Calculated properties

## B2CHgSn (#31)
r²SCAN results
calculated band gap: 0.00 eV

## Ba2NbO6Zr (#123)
AM05 results
calculated band gap: 0.00 eV

## ordered LiCl0.75Br0.25 (#65), -2% uniaxial strain along [100]
vdW-DF2 results
calculated band gap: 5.46 eV

## C3Hf2NZr2 (#160)
LDA (VWN) results
calculated band gap: 0.00 eV

## NbPtS4 (#10)
rev-vdW-DF2 results
calculated band gap: 0.00 eV

## CoIrNiSi6 (#107), at 12 GPa
GGA-PBE results
calculated band gap: 0.00 eV

## GeN4Si2 (#11), -1% biaxial strain in the (001) plane
GGA-PBEsol results
calculated band gap: 3.63 eV

## WMoN3F3 (Cm), +2.4% biaxial strain in the (100) plane
GGA-PBEsol results
calculated band gap: 0.00 eV